## CuBr (Fm-3m)
r2SCAN shifted to the HSE06 gap results
refractive index at long wavelengths: 2.34
electronic permittivity: 5.49
refractive index at 589 nm: 2.43
onset of direct absorption at 1 per μm: 3.87 eV
calculated onset above band gap: 1.88 eV
onset of direct absorption at 10 per μm: 4.42 eV
observed: CuBr (F-43m): electronic permittivity = 4.4 (optical dielectric constant); CuBr (cubic, F-43m): refractive index = 2.12

## monoclinic LaMnO₄ (P2₁/c)
r2SCAN+U shifted to the HSE06 gap results
refractive index at long wavelengths: 2.15
electronic permittivity: 4.62
refractive index at 589 nm: 2.24
birefringence at long wavelengths: 0.166
birefringence at 589 nm: 0.207
Abbe number: 15

## hexagonal BiTa₇O₁₉ (P6₃22)
r2SCAN shifted to the HSE06 gap+SOC results
refractive index at long wavelengths: 2.25
electronic permittivity: 5.07
refractive index at 589 nm: 2.33
birefringence at long wavelengths: 0.036
birefringence at 589 nm: 0.042
Abbe number: 21

## rhombohedral Na₄U₃ZrN₈ (R-3m)
r2SCAN shifted to the HSE06 gap results
refractive index at long wavelengths: 2.46
electronic permittivity: 6.05
refractive index at 589 nm: 2.67
birefringence at long wavelengths: 0.520
birefringence at 589 nm: 0.724
onset of direct absorption at 1 per μm: 2.51 eV